| Formula | Space group | Theory | Formation energy [eV per atom] |
|---|---|---|---|
| BaCaTi2O6 | Imm2 | GGA-PBE | -3.1 |